CaY2O2 [I4/mmm] by r2SCAN+rVV10 -> volume per atom 26.1 Å3/atom
Bi8AgPd7Y8 [#216] by r²SCAN -> volume per atom 25.2 Å3/atom